First-principles data

We ran r²SCAN on HfTi5Zn4 (P4/mmm) and found that its shear modulus G is 60.9 GPa, its E-modulus is 156 GPa, its negative ratio of transverse to axial strain is 0.29, its density ρ is 6.97 g cm⁻³, its bulk modulus under hydrostatic loading is 121 GPa and its universal anisotropy index A^U is 2.4.